BaSrScSbO6 (Cm) by PBE0-1/3 (remark: doubtful: the cell and its end members may not have kept one structure) -> energy relative to the composition-weighted average of Sr2ScSbO6 and Ba2ScSbO6 in their C2/m forms 10.99 meV/atom